Calculated properties

DFT-HSE06 gives Ga3B2P5 (Imm2, #44) a calculated energy band gap of 1.1 eV.